DFT results

Crystal, Space group, Theory, Result
Na3MoO4(IO3), "P-1, No. 2", r²SCAN, mean Bader basin volume (Na) 8.7 Å³; mean Bader basin volume (Mo) 11.5 Å³; mean Bader basin volume (I) 17.2 Å³; mean Bader basin volume (O) 18.2 Å³
SiPF, "R3m, No. 160", r2SCAN+rVV10, mean Bader basin volume (Si) 6.8 Å³; mean Bader basin volume (P) 31.3 Å³; mean Bader basin volume (F) 18.7 Å³
ordered Li2Se0.8S0.2, "R-3m, No. 166", r²SCAN, mean Bader basin volume (Li) 3.7 Å³; mean Bader basin volume (Se) 45.4 Å³; mean Bader basin volume (S) 41.9 Å³
B-type AlP3O9, -, r²SCAN, mean Bader basin volume (Al) 3.1 Å³; mean Bader basin volume (P) 2.8 Å³; mean Bader basin volume (O) 16.2 Å³